Formula & Symmetry & Case & Method & Frequency below which heat is carried (50%) [cm-1] & Frequency below which heat is carried (90%) [cm-1] \\
\hline
CuNb$_2$O$_6$ & No. 2 & temperature: 300 K & r²SCAN & 74 & 282 \\
PtS & No. 84 & temperature: 600 K & r²SCAN & 59 & 129 \\
MnGa$_2$Se$_4$ & No. 121 & temperature: 600 K & r²SCAN & 38 & 87 \\
Na$_2$CoS$_2$ & No. 72 & temperature: 300 K & r²SCAN & 45 & 133 \\
Zn4MnS5 & P3m1 & at 600 K & r²SCAN & 50 & 110 \\
NaFeO$_2$ & No. 92 & temperature: 300 K & r2SCAN+U & 50 & 160 \\
Zn2FeRh3O8 & R-3m & at 600 K & r2SCAN+U & 69 & 190 \\
SrFeRuO$_6$ & No. 149 & temperature: 300 K & r2SCAN+U & 74 & 208 \\
RbPbIO$_6$ & No. 182 & temperature: 600 K & r²SCAN & 42 & 138 \\
SnP2O7 & P-1 & at 300 K & r²SCAN & 65 & 226 \\
AgCoCr$_4$Se$_8$ & No. 216 & temperature: 300 K & r²SCAN & 32 & 97 \\
InSiSe3 & P-31m & at 300 K & r2SCAN+rVV10 & 31 & 76 \\